Calculated properties

SrGa4Se7 (Pmn21)
functional: r2SCAN+rVV10
mass density: 4.89 g/cm³
energy relative to competing phases: 43 meV per atom
crystal binding energy relative to isolated atoms: 3.72 eV atom⁻¹

Cu5C3N (P3m1)
functional: r2SCAN+rVV10
mass density: 7.60 g/cm³
energy relative to competing phases: 263 meV per atom
crystal binding energy relative to isolated atoms: 5.14 eV atom⁻¹
density of states at the Fermi energy: 0.27 per eV per atom

Ge3SbN3S3 (P63)
functional: r2SCAN+rVV10
mass density: 4.23 g/cm³
energy relative to competing phases: 86 meV per atom
crystal binding energy relative to isolated atoms: 4.04 eV atom⁻¹

Zr₂Ti₃N₆ (P-1)
functional: DFT (r2SCAN)
mass density: 5.54 g/cm³
energy relative to competing phases: 115 meV per atom
crystal binding energy relative to isolated atoms: 6.66 eV atom⁻¹
density of states at the Fermi energy: 0.23 per eV per atom

TaNbS (P4/mmm)
functional: DFT (r2SCAN)
mass density: 9.67 g/cm³
energy relative to competing phases: 35 meV per atom
crystal binding energy relative to isolated atoms: 6.52 eV atom⁻¹
density of states at the Fermi energy: 0.57 per eV per atom

Zn₈Ti₁₂N₉ (P-3)
functional: DFT (r2SCAN)
mass density: 6.00 g/cm³
energy relative to competing phases: 29 meV per atom
crystal binding energy relative to isolated atoms: 5.11 eV atom⁻¹
density of states at the Fermi energy: 0.31 per eV per atom

BaTbCuSeS₂ (Cmcm)
functional: DFT (r2SCAN)
mass density: 5.65 g/cm³
energy relative to competing phases: 20 meV per atom

SrO (P63/mmc)
functional: DFT (r2SCAN)
mass density: 5.09 g/cm³
energy relative to competing phases: 91 meV per atom
crystal binding energy relative to isolated atoms: 5.20 eV atom⁻¹
measured: SrO (cubic, Fm-3m): density 5.1 g/cm³ (298 K); SrO (rock salt, Fm-3m): cohesive energy 239.8 kcal/mol, or 5.199 eV per atom

RbBa₂AsO (Pnma)
functional: r2SCAN+rVV10
mass density: 5.02 g/cm³
energy relative to competing phases: 65 meV per atom
crystal binding energy relative to isolated atoms: 3.90 eV atom⁻¹

ordered GeSe₀.₅S₀.₅ (Pmc2₁)
functional: DFT (r2SCAN)
mass density: 4.54 g/cm³
energy relative to competing phases: 46 meV per atom
crystal binding energy relative to isolated atoms: 3.53 eV atom⁻¹

Rb₄Sr₂ZrNbO₇N (Pc)
functional: r2SCAN+rVV10
mass density: 5.05 g/cm³
energy relative to competing phases: 45 meV per atom
crystal binding energy relative to isolated atoms: 5.25 eV atom⁻¹

ordered Hf₀.₅Ti₀.₅O₂ (P2₁/c)
functional: DFT (r2SCAN)
mass density: 7.09 g/cm³
energy relative to competing phases: 39 meV per atom
crystal binding energy relative to isolated atoms: 7.26 eV atom⁻¹
measured: Hf0.5Ti0.5O2 (Pbcn): density 7.21 g/cm³